r2SCAN+rVV10//rev-vdW-DF2 predicts that CH3CCCCH2/RuSi(110) (CsCl-type, Ru/Si-terminated) (remark: the same calculation in rev-vdW-DF2 missed its lab check) has a formation energy w.r.t. CH4(g) + H2(g) of 6.79 eV.

r2SCAN ΔSCF on r2SCAN+rVV10 geometries predicts that a C atom (bonded to H and 2 C; one of 5 alike) of intact adsorbed benzaldehyde on amorphous SiO2 after drying, with 1.4 free OH/nm² and exposed, strained Si centers (coverage 0.69 per nm²) (remark: not checked against measurements; one small patch, and a learned potential made the glass; the surface is metastable, as it has a lower form; at best metastable, as a reacted form is lower; less sure, as electrons probably drifted into a level that the hole pulls down) has a core-level C 1s binding-energy shift (relative to C bonded to H and 2 C in gaseous benzaldehyde, 1.39 and 1.39 Å from its heavy neighbours) of 0.47 eV and a final-state (screening) part of the C 1s shift (relative to C bonded to H and 2 C in gaseous benzaldehyde, 1.39 and 1.39 Å from its heavy neighbours) of -0.80 eV.

DFT-LDA predicts that monoclinic ZrO2, space group P21/c, doped with aluminum (6.25% of cation sites) and containing 1.56% compensating oxygen vacancies (clamped to the polar phase's (001) plane at +3% biaxial strain, in its own lowest orientation, one quasi-random Zr30Al2O63 cell) (remark: not checked against measurements) has a shortest edge length of the pseudo-cubic unit cell of 5.054 Å, an intermediate pseudo-cubic cell parameter of 5.150 Å and a largest of the three pseudocubic cell lengths of 5.345 Å.

ωB97X-D3(BJ) predicts that gaseous Pt(SiH2Cl)Cl(CO)2 has a permanent electric dipole moment (μ) of 3.98 D.